Calculated properties

Crystal; System; Functional; Remark; Stretched C-H bond length in the TS geometry (bond breaking) [angstrom]; Forming H-O bond distance at the TS [angstrom]; ν‡ (magnitude of the imaginary frequency, fixed slab) [cm-1]; q_ads(TS), net Bader charge [e]; Zero-point energy correction to the forward activation energy [eV]
the reaction Rh(EtCp)(cod)* + O* → Rh(cyclo[C(CHCH3)CHCHCHCH])(cod)* + OH* on Rh(211) precovered with 7.9 O per nm²; 1.78 nm² cell, cod: 1,5-cyclooctadiene; rev-vdW-DF2; the layer rearranges into a higher form than its reference, and a lower one may exist; 1.31; 1.29; 1134; 0.07; -0.15